formula	symmetry	case	functional	N(E) within ~0.2 eV of E_F [states/eV per atom]
PbSi7	Pm	on the lattice of GeSi7	r²SCAN	0.061